First-principles data

| crystal | symmetry | theory | lowest optical phonon frequency at Γ (imaginary shown as negative) [cm-1] |
|---|---|---|---|
| TiMoC (titanium molybdenum carbide) | P3m1 | GGA-PBEsol | 178.6 |
| CoAgCu | P21/m | MACE-MPA-0 (machine-learned potential) | 70.05 |
| KLaC2O6 | Cm | GGA-PBEsol | 78.16 |
| SnSi₅ (tin silicide) | I-4m2 | GGA-PBEsol | 79.79 |